Computed values

At the TASK level, an In dangling bond (backed by two P and one O) with Si in place of the In near the interface of Al2O3 on In-terminated InP(001) (0.3 Å into the InP from interface 2, the lower cation-terminated (001) face of InP against Al2O3) (remark: one site in one model; one charge is only metastable; the defect moves or rebonds away from this site; a nearby site is lower; a lower state of another sort isn't counted; the same calculation in HSE06 missed its lab check) shows a transition level above valence band of InP (+1/0) of 2.80 eV.